| compound | space group | case | theory | remark | result |
|---|---|---|---|---|---|
| gas-phase oxidative addition MoCp2 + NH3 → MoH(NH2)Cp2 | - | - | ωB97M-V//ωB97X-D3(BJ) | this method missed its lab check on activation energies | activation enthalpy at 298 K (from separated reactants, triplet path) 155.2 kJ/mol |
| a single Ru adatom on Si(111), with one F on each top Si atom | - | - | transition-state theory on HSE06//r²SCAN+rVV10 | the same calculation in r2SCAN+rVV10 missed its lab check on barriers; it lies within the top layers, so is no ordinary adatom; may depend on the cell and k-mesh; assumes that the spin changes freely along the path; an idealized termination; the prefactor is assumed, and may be tenfold off | rate per path of hopping in the easiest direction (25 °C) 4e-12 s⁻¹; rate per path of hopping in the easiest direction (100 °C) 3.7e-07 s⁻¹; rate per path of hopping in the easiest direction (250 °C) 0.18 s⁻¹; rate per path of hopping in the easiest direction (400 °C) 270 s⁻¹ |
| copper | Fm3̄m | Mo impurity on the (100) surface, Mo adatom at the step of unreconstructed vicinal (9 1̄ 1), 11.4 Å wide terraces, one Mo every 7.6 Å along the [011] step direction | r²SCAN+rVV10 on rescaled PBEsol geometries | relaxed with another moment than this method's | magnetic moment of Mo 3.2 μB |
| gaseous MoCp(OMe) | - | name: (cyclopentadienyl)(methoxo)molybdenum | binary-encounter-Bethe (BEB) theory on Hartree-Fock orbitals with an ωB97M-V threshold | not checked against measurements; Hartree-Fock's electronic state may differ from DFT's | total electron-impact ionization cross section at 8 eV 0.289 Å²; total electron-impact ionization cross section at 10 eV 1.04 Å²; total electron-impact ionization cross section at 12 eV 2.32 Å²; total electron-impact ionization cross section at 15 eV 4.46 Å²; total electron-impact ionization cross section at 20 eV 8.57 Å²; total electron-impact ionization cross section at 30 eV 14.7 Å² |
| boron phosphide | F4̄3m | extrinsic-type stacking fault on the (111) plane | PBEsol on r²SCAN geometries | not checked against measurements | fault energy 6.2 mJ/m² |
| the aqueous equilibrium [Zr(OH)2(H2O)6]²⁺ + NH2OH ⇌ [Zr(NH2O)(OH)(H2O)5]²⁺ + 2 H2O | - | ligand, in any protonation state: hydroxylamine | LC-ωPBE-D3(BJ)/SMD//B3LYP-D4 with no outer waters | not checked against measurements, and ωB97M-V/SMD's mean absolute error on binding constants is 8.1 log units | log10 of the equilibrium constant at 25 °C 9.0 |
| OSG (SiCOH) with two methyl groups per three Si atoms (modeled as Si₂₇C₁₈O₄₅H₅₄) | - | reaction Si-CH3 + H2S → Si-SH + CH4 of one molecule with one Si-CH3 bond, a single 1.83 Å bond, picked for its low TS energy, between the attacked Si (bound to 3 O, 1 C) and the leaving C (bound to 3 H, 1 Si, angles to the bond 111°, 111°, 111°) | r²SCAN on r²SCAN+rVV10 geometries | the same calculation in r2SCAN+rVV10 missed its lab check on reaction energies; the glass is a bond-switching model | reaction energy (from the free gas and the empty glass, with the by-product removed to the gas, negative if favourable) -0.61 eV |
| an extra H atom in amorphous W2N | - | in one cell, at the highest saddle of the easiest endless path, with nearby atoms W 1.77, W 1.83, W 1.86 Å away, without zero-point energy | PBEsol on rescaled r²SCAN geometries | not checked against measurements; for H in metallic glasses such barriers are mostly above the measured ones; a learned potential made the glass | activation energy of permeation (per atom, from H2 gas) 0.72 eV |
| the aqueous equilibrium [Cu(NH3)3(H2O)2]²⁺ + NH3 ⇌ [Cu(NH3)4(H2O)2]²⁺ | - | - | LC-ωPBE-D3(BJ)/SMD//B3LYP-D4 with no outer waters | the same calculation in ωB97M-V/SMD missed its lab check; the method's mean absolute error on like measurements is 8.8 log units | log10 of the binding constant at 25 °C 5.0 |
| ditantalum nitride | P3̄1m | interstitial Mo diffusion | optB86b-vdW on r²SCAN geometries | not checked against measurements; a lower, disordered structure isn't counted | migration barrier (within the (001) plane) 0.79 eV; migration barrier (in all three dimensions) 0.99 eV; solution energy at the highest saddle (against bulk Mo) 8.86 eV |
| rock salt Zn0.67Mg0.33O with Ga on 12.5% of the cation sites and compensating vacancies on 6.25% of the cation sites | - | stress-free, one quasi-random Zn23Mg16Ga6O48 cell | DFT-PBEsol | not checked against measurements | lattice constant a 4.233 Å |
| interstitial Cl in a non-crystalline In-Ga-Zn mixed oxide (In:Ga:Zn = 5:1:3 by moles of metal) | - | E_F − E_CBM = 0, Δμ = 0 with respect to ½Cl₂ | HISS | a learned potential made the glass; not checked against measurements | standard deviation over sites of the formation energy (charge -1) 0.43 eV |
| monolayer MoS₂ + 2.9 F/nm² adsorbed | - | removal of one surface atom as SF4(g), surface area of 1.40 nm² per cell | rev-vdW-DF2//r²SCAN+rVV10 | not checked against measurements; a rebuilt layer, which a real surface needn't reach; an upper bound; its electronic state is in doubt | removal energy (at the easiest site found, with any ligands taken from the surface) 7.84 eV |
| gas-phase reaction GaMe2Et → GaMeEt + Me | - | - | ωB97M(2)//PBE0-D3(BJ) | not checked against measurements | bond dissociation enthalpy at 298 K 320.5 kJ/mol |
| SiCl3CH3 adsorbed on Ni-terminated δ-Ni2Si(100) (axes b < a < c) | - | - | rev-vdW-DF2 | this method missed its lab check | adsorption energy (negative if bound) -1.05 eV; formation energy (against CH4(g), SiH4(g), HCl(g) and H2(g)) -3.43 eV |
| TiN(001)/m-HfO₂(010)/TiN(001) stack with 3.7 extra O atoms per nm² | - | O atom (bonded to 1 Ti at 1.77 Å and 1 Hf at 1.93 Å with an angle of 145°; 2.9 Å from the defect's centre; 1.8 Å into the monoclinic HfO2(010) from the electrode's outer plane) at Al on Hf's site (3.3 Å into the monoclinic HfO2(010) from the electrode's outer plane) in a stack | PBEsol ΔSCF on r²SCAN geometries | atoms' shifts narrowly missed their lab check; one small model of the interface; the oxide's binding energies are probably too high | core-level O 1s binding energy (from the Fermi level, calibrated to one measured line) 529.79 eV |
| aqueous [TiO(H₂O)₅]²⁺ ion | - | singlet with an octahedral ligand arrangement | B3LYP-D4/C-PCM with no outer waters | - | O-H bond length of the most positive H 0.972 Å; zero-point energy 331.2 kJ/mol; coordination number of Ti 6 |
| [Hg(C₂H₃O₂)(H₂O)₃]⁺(aq) | - | roughly trigonal bipyramidal, singlet, ligand bound by 2 carboxyl O; ligand, in any protonation state: acetate | B3LYP-D4/C-PCM with no outer waters | - | O-H bond length of the most positive H 0.973 Å; zero-point energy 321.1 kJ/mol; coordination number of Hg 5 |
| Nb | Im-3m | Ta on Nb's site at the coherent twin boundary on (112), after sliding sideways from the ideal structure | DFT-r2SCAN | not checked against measurements | segregation energy (on the site nearest the fault plane, negative if bound) -0.027 eV |
| tantalum carbide | Fm3̄m | Co diffusing by the vacancy mechanism, substituting for Ta, as a complex with a vacant Ta site | DFT-r2SCAN | - | Bader charge of Co (at the transition state) 0.61 e; magnetic moment of Co (at the transition state) 1.56 μB; relaxation volume (at the transition state) 3.4 Å³; shortest Co-C distance (at the transition state) 1.97 Å |
| bare TiN(100) surface | - | O atom (bonded to H and O, and to Ti of the surface) of intact adsorbed H2O2, surface coverage 0.86 nm⁻² | r²SCAN ΔSCF on r²SCAN+rVV10 geometries | its lab check passed, but had no case like this; at best metastable, as a reacted form is lower | core-level O 1s binding energy (from the Fermi level, calibrated to one measured line) 533.57 eV |
| ZrO2 | Pca21 | vanadium (V, which isn't a vacancy) on Zr's site | DFT-r2SCAN | - | Bader charge of the V atom (defect charge +1) 2.36 e; Bader charge of the V atom (defect charge 0) 2.19 e; Bader charge of the V atom (defect charge -1) 1.96 e; Bader charge of the V atom (defect charge -2) 1.59 e |
| gaseous GaMePh | - | name: methyl(phenyl)gallium | binary-encounter-Bethe (BEB) theory on Hartree-Fock orbitals with an ωB97M-V threshold | not checked against measurements | electron-impact ionization rate coefficient (Maxwellian electrons, kT = 2 eV) 1e-15 m³/s; electron-impact ionization rate coefficient (Maxwellian electrons, kT = 3 eV) 5.9e-15 m³/s; electron-impact ionization rate coefficient (Maxwellian electrons, kT = 5 eV) 3.1e-14 m³/s; electron-impact ionization rate coefficient (Maxwellian electrons, kT = 10 eV) 1.4e-13 m³/s |
| reaction Sc(Me-amd)2* + H* → Sc(Me-amd)* + HMe-amd* on Al/Sc-terminated Al3Sc(111) | - | HMe-amd: N,N'-dimethylacetamidine, Me-amd: N,N'-dimethylacetamidinate | rev-vdW-DF2 | this method missed its lab check | activation barrier from the separately adsorbed reactants 2.10 eV |
| BaIn | Cmcm | relaxed using the r2SCAN functional, c the shortest axis and b the longest | DFT-PBEsol | - | ballistic conductance per area (across the (001) plane) 0.135 ×10¹⁵ S/m²; ballistic conductance per area (across the (100) plane) 0.148 ×10¹⁵ S/m²; ballistic conductance per area (across the (010) plane) 0.132 ×10¹⁵ S/m²; ballistic conductance per area (across the (110) plane) 0.149 ×10¹⁵ S/m²; ballistic conductance per area (across the (101) plane) 0.149 ×10¹⁵ S/m²; ballistic conductance per area (across the (011) plane) 0.137 ×10¹⁵ S/m² |
| near-interface N dangling bond back-bonded to two Si for Si₂N₂O on Si(001) | - | 4.6 Å into the amorphous Si2N2O from interface 1, total charge 0, reaction: N-H + H′2 → N-H′ + HH′ | r²SCAN+rVV10 | one path at one site in one model; not checked against measurements | reaction energy (final less initial state) 0.00 eV |
| the reaction SiF4* → SiF3* + F* on Si-terminated hexagonal MoSi2(10-11) | - | - | r²SCAN+rVV10//rev-vdW-DF2 | the same calculation in rev-vdW-DF2 missed its lab check | activation barrier from the adsorbed reactant 1.07 eV; energy of the transition state relative to the gas-phase reactant 0.81 eV |
| a-InGaZnO₄ model prepared by cooling at 270 K/ps | - | O atom (bonded to 2 In and 1 Ga; 3.04 Å from the defect) at interstitial H (charge +1; as a hydroxyl; nearest metals Ga at 2.4 Å, Zn at 2.6 Å, Ga at 2.6 Å, In at 2.7 Å and In at 2.7 Å) | DFT-r2SCAN | such values missed their lab check; a learned potential made the glass | quadrupole coupling C_Q of ¹⁷O 5.12 MHz; field-gradient asymmetry η 0.59 |
| O vacancy near the interface of amorphous Al₂O₃ on the (001) surface of bixbyite In₂O₃ | - | 1.2 Å into the amorphous Al2O3 from interface 1, total charge +1, reaction: H in the O vacancy → the vacancy + H on a nearby anion | HISS | one path at one site in one model; may include a change elsewhere in the stack; not checked against measurements | forward barrier 1.50 eV; reverse barrier 0.52 eV; reaction energy (final less initial state) 0.98 eV |
| superlattice intrinsic stacking fault on (1 1 1) with displacement vector 1/3[-1 -1 2] in L12 Al3Lu | - | - | DFT-r2SCAN | not checked against measurements | stacking fault energy 0.146 J/m² |
| a free-standing (100) film of 3 cation layers cut from θ (C2/m) Al2O3 | - | indexed on a 11.8 × 2.9 × 5.6 Å cell, bare | PBEsol on r²SCAN+rVV10 geometries | not checked against measurements | surface energy (mean of both faces) 1.06 J/m2; energy relative to the bulk α (corundum, R-3c) phase 453.4 meV per cation; energy of the crystal that it was cut from relative to the bulk α (corundum, R-3c) phase 94.7 meV per cation; magnitude of the difference between its faces' vacuum levels 2.48 eV |
| pair of neutral K and Kr atoms in vacuum | - | lowest state found, E(AB) − E(A) − E(B) | scalar-relativistic Hartree-Fock | not checked against measurements | interaction energy (1.2 Å apart) 73.22 eV; interaction energy (1.3 Å apart) 53.81 eV; interaction energy (1.4 Å apart) 40.51 eV; interaction energy (1.5 Å apart) 30.29 eV; interaction energy (1.6 Å apart) 22.50 eV; interaction energy (1.8 Å apart) 12.27 eV |